AlAs$_{4}$Ga$_{3}$ in R3m, uniaxial strain ∥ [1$\bar{1}$00]: -1%; DFT (PBEsol); calculated minimum vertical band gap: 0.619 eV; vs experiment: Ga0.75Al0.25As (alloy, F-43m): band gap = 1.81 eV (film, 300 K, direct, reflectivity)